HSE06 on r2SCAN geometries predicts that an O atom (bonded to 2 In and 1 Ga; 1.60 Å from the defect) at interstitial H (charge +1; as a hydroxyl; nearest metals Ga at 2.3 Å, Ga at 2.5 Å, In at 2.7 Å, In at 2.8 Å and Ga at 3.3 Å) in amorphous In-Ga oxide (In:Ga = 1:1) (remark: such values missed their lab check; a learned potential made the glass; includes a lasting rearrangement of the glass) has a quadrupole coupling C_Q of ¹⁷O of 3.02 MHz.